DFT results

We ran DFT-r2SCAN on Nb₃S₄ in No. 176 and found that its density ρ is 4.946 g/cc, its ⟨dNN⟩ is 2.479 Å, its lattice parameter along the a axis is 9.663 Å, its unit cell dimension c is 3.380 Å and its average distance from the S site to its first coordination shell is 2.543 Å. Measurements on Nb3S4 (P63/m) find a = 9.581, c = 3.375 Å (hexagonal).
We ran DFT-r2SCAN on C₂In₂Na₃Zr₃ in No. 115 and found that its density ρ is 4.975 g/cc, its ⟨dNN⟩ is 2.475 Å, its lattice parameter along the a axis is 4.525 Å, its unit cell dimension c is 9.718 Å and its average distance from the Na site to its 2 nearest neighbors is 2.436 Å.
We ran DFT-PBEsol on Al₂O₆PbTi in No. 123 and found that its density ρ is 6.762 g/cc, its ⟨dNN⟩ is 1.967 Å, its lattice parameter along the a axis is 3.670 Å, its unit cell dimension c is 7.384 Å and its average distance from the Pb site to its 12 nearest neighbors is 2.739 Å.
When Co₂HfSi₂V in No. 26 is calculated with DFT-PBE, the density ρ is 8.416 g/cc, the ⟨dNN⟩ is 2.383 Å, the lattice parameter along the a axis is 3.689 Å, the b-axis length is 6.983 Å, the unit cell dimension c is 6.181 Å and the average distance from the V site to its 16 nearest neighbors is 2.860 Å.
When Al₂SSe in No. 156 (ordered, space group P3m1, 33% unlike pairs) is calculated with r2SCAN+D3(BJ), the density ρ is 2.952 g/cc and the ⟨dNN⟩ is 2.372 Å.
We ran DFT (LDA) on O₄TaY in No. 115 and found that its density ρ is 8.422 g/cc, its ⟨dNN⟩ is 2.092 Å, its lattice parameter along the a axis is 3.533 Å, its unit cell dimension c is 5.274 Å and its average distance from the Y site to its 8 nearest neighbors is 2.294 Å. In the lab, O4TaY (phase not stated) shows a density of 7.5 g/cm³ (Nb-activated phosphor).
When CoFeNiPt in No. 123 is calculated with DFT-PBEsol, the density ρ is 12.79 g/cc, the ⟨dNN⟩ is 2.503 Å, the lattice parameter along the a axis is 3.670 Å, the unit cell dimension c is 7.106 Å and the average distance from the Co site to its 12 nearest neighbors is 2.569 Å.
When B20 MnSi (-2.25% equibiaxial strain in (001)) is calculated with DFT-PBEsol, the density ρ is 6.371 g/cc, the ⟨dNN⟩ is 2.239 Å, the minimum first-shell coordination distance d_min of Mn is 2.239 Å, the d_max from Mn to its first coordination shell is 2.760 Å and the ε⊥ (normal to the (001) plane) is 1.418 %. Experiment gives unstrained MnSi (cubic, P213) a density of 5.85 g/cm³ (theoretical density).
When GeO₄Zr in No. 65 is calculated with DFT-PBE, the density ρ is 5.497 g/cc, the ⟨dNN⟩ is 1.964 Å, the lattice parameter along the a axis is 6.601 Å, the b-axis length is 6.751 Å, the unit cell dimension c is 3.089 Å and the average distance from the Zr site to its 6 nearest neighbors is 2.095 Å.
We ran DFT (LDA) on γ-Ni and found that its density ρ is 9.705 g/cc, its ⟨dNN⟩ is 2.422 Å, its lattice parameter along the a axis is 3.425 Å and its average distance from the Ni site to its 12 nearest neighbors is 2.422 Å. Measurements on it find a density of 8.9 g/cm³ (fcc, 298 K) and a = 3.51 Å (ground state).
When BaGe₆N₈ in No. 44 is calculated with DFT-r2SCAN, the density ρ is 5.469 g/cc, the ⟨dNN⟩ is 1.893 Å, the lattice parameter along the a axis is 8.328 Å, the b-axis length is 9.778 Å, the unit cell dimension c is 5.110 Å and the average distance from the Ba site to its 2 nearest neighbors is 2.817 Å.
We ran DFT-PBEsol on AlNiTa in No. 65 and found that its density ρ is 10.45 g/cc, its ⟨dNN⟩ is 2.671 Å, its lattice parameter along the a axis is 3.754 Å, its b-axis length is 11.89 Å, its unit cell dimension c is 3.800 Å and its average distance from the Ni site to its 12 nearest neighbors is 2.718 Å.
When GeO₂ in No. 5 is calculated with DFT-PBEsol, the density ρ is 2.946 g/cc, the b-axis length is 12.74 Å, the unit cell dimension c is 5.164 Å and the lattice angle β of the conventional cell is 114.1 °. In the lab, GeO2 (tetragonal, P42/mnm) shows a density of 6.28 g/cm³ (single crystal).
We ran DFT-PBEsol on AlBiLaO₆Sc in No. 85 and found that its density ρ is 7.264 g/cc, its ⟨dNN⟩ is 2.022 Å, its lattice parameter along the a axis is 5.484 Å and its unit cell dimension c is 7.841 Å.
When Ga2SeS in P3m1 (P3m1 order with 33% unlike pairs) is calculated with PBE+D3(BJ), the density ρ is 4.505 g/cc and the ⟨dNN⟩ is 2.419 Å.
We ran DFT-PBE on Ca₂O₆TaTi in No. 123 and found that its density ρ is 5.387 g/cc, its ⟨dNN⟩ is 2.112 Å, its lattice parameter along the a axis is 3.963 Å, its unit cell dimension c is 7.948 Å and its average distance from the Ta site to its 6 nearest neighbors is 1.986 Å.
When LaLi₂ in No. 191 is calculated with DFT-PBE, the density ρ is 3.162 g/cc, the ⟨dNN⟩ is 3.140 Å, the lattice parameter along the a axis is 5.273 Å, the unit cell dimension c is 3.333 Å and the average distance from the Li site to its 3 nearest neighbors is 3.044 Å.
When HfWNb2N4 in P2/m is calculated with DFT (LDA), the density ρ is 12.06 g/cc, the ⟨dNN⟩ is 2.173 Å, the lattice parameter along the a axis is 5.330 Å, the b-axis length is 3.091 Å, the unit cell dimension c is 5.357 Å and the lattice angle β of the conventional cell is 109.5 °.
We ran DFT-PBE on Fe2CoMn in R3m (remark: doubtful) and found that its density ρ is 8.591 g/cc, its ⟨dNN⟩ is 2.462 Å, its lattice parameter along the a axis is 2.485 Å, its unit cell dimension c is 24.46 Å and its average distance from the Mn site to its 12 nearest neighbors is 2.474 Å.
When CdCr₆Ge in No. 200 (+0.8% equibiaxial strain in (001)) is calculated with DFT-PBEsol, the density ρ is 8.222 g/cc, the ⟨dNN⟩ is 2.222 Å, the minimum first-shell coordination distance d_min of Cr is 2.085 Å, the d_max from Cr to its first coordination shell is 2.121 Å and the ε⊥ (normal to the (001) plane) is -0.520 %.
When HfTa2CN2 in P3m1 is calculated with DFT-PBEsol, the density ρ is 14.64 g/cc, the ⟨dNN⟩ is 2.203 Å, the lattice parameter along the a axis is 3.139 Å, the unit cell dimension c is 7.712 Å and the average distance from the Ta site to its 6 nearest neighbors is 2.206 Å.
We ran DFT-PBEsol on orthorhombic GeS (at p = 2 GPa) and found that its density ρ is 4.653 g/cc, its ⟨dNN⟩ is 2.436 Å and its shortest Ge–X distance (X any atom) is 2.436 Å. When GeS (orthorhombic, B16 type, Pnma) at ambient pressure is measured, the density is 4.2 g/cm³.
We ran DFT-PBE on Mg2ZrGeO6 in R3 and found that its density ρ is 4.702 g/cc, its ⟨dNN⟩ is 1.979 Å, its lattice parameter along the a axis is 5.200 Å, its unit cell dimension c is 13.95 Å and its average distance from the Zr site to its 6 nearest neighbors is 2.118 Å.
We ran DFT-r2SCAN on tetragonal AuCl₃Cs perovskite in No. 139 and found that its density ρ is 4.739 g/cc, its ⟨dNN⟩ is 2.613 Å, its lattice parameter along the a axis is 7.464 Å, its unit cell dimension c is 10.97 Å and its average distance from the Cl site to its first coordination shell is 2.329 Å. In the lab, it shows a = 7.51, c = 10.89 Å (K7_6).